First-principles data

Crystal & Symmetry & Theory & Result \\
\hline
HfZrTi6O16 & #47 & r2SCAN & density 5.116 g/cm3; average distance from each atom to its closest neighbor 1.965 Å; unit cell dimension a 6.069 Å; unit-cell edge length b 6.564 Å; lattice parameter c 6.622 Å; mean Hf–neighbor distance (6 nearest neighbors) 2.059 Å \\
Hf2Nb4B4C & #5 & PBE & density 8.723 g/cm3; average distance from each atom to its closest neighbor 2.253 Å; unit cell dimension a 5.684 Å; unit-cell edge length b 9.821 Å; lattice parameter c 5.696 Å; angle β between the conventional lattice vectors a and c 110.2 ° \\